DFT results

In2Ga4NP4As in P1, triclinic was studied in DFT (LDA), where its enthalpy of mixing ΔH_mix from the R3 end members In6NP4As and Ga6NP4As equals -4.565 meV/atom.